Simulation summary

InGaP2 (space group P-4m2), superlattice with 3/3 periodicity / PBEsol / lattice thermal conductivity at room temperature, averaged over x, y and z: 27.40 W/m·K / lattice thermal conductivity perpendicular to the c axis at room temperature: 30.72 W/m·K / lattice thermal conductivity in the c direction at room temperature: 20.76 W/m·K / isotropic average of the lattice thermal conductivity tensor at room temperature in the absence of isotopic disorder: 28.10 W/m·K
L12 ScRh3 / r2SCAN (remark: without LO-TO splitting) / top zone-centre optical mode: 239 cm^-1